DFT results

Q: What does r²SCAN+rVV10 give for anatase TiO2 with 2 Mg for Ti and 2 O vacancies in 8 formula units (lowest arrangement found, stress-free, space group P21) (remark: not checked against measurements; the anatase cell is probably only metastable; the anatase cell is partly reconstructed)?
A: The mean bond distance around Ti is 1.875 angstrom, the ECoN(Ti) is 4.6, the mean bond distance around Mg is 2.073 angstrom and the ECoN(Mg) is 5.4.